Computed values

PaIr3(111) with a NbIr(101) overlayer was studied in r2SCAN+rVV10, where its ideal work of separation (W_sep) equals 5.27 J m-2, its shortest interatomic distance across the interface equals 2.70 angstrom and its contact potential Vc equals -0.0264 eV.